Computed values

[DFT (r2SCAN)] SrMnIrAs2 [No. 22]: magnetic moment = 0.00 μB/atom
[PBEsol+SOC] Mg3Er [No. 225]: magnetic moment = 0.58 μB/atom
[AM05] Mn2Bi [P4/nmm] (remark: not the ground state): magnetic moment = 1.77 μB/atom
[DFT-PBEsol] La2Co2NiPtAs4 [C222]: magnetic moment = 0.22 μB/atom
[optB88-vdW] Zr2CuPdAl2 [C2/m] (remark: doubtful: a missing or small moment may come from starting with too little spin, or none): magnetic moment = 0.00 μB/atom
[DFT-PBEsol] MgMnO3 [No. 148] (remark: not the ground state): magnetic moment = 0.60 μB/atom
[hybrid DFT (HSE06)] VZr2S3Se3 [No. 156]: magnetic moment = 0.11 μB/atom
[HISS] Ti2NiSi [No. 123], on the lattice of V2NiSi: magnetic moment = 0.56 μB/atom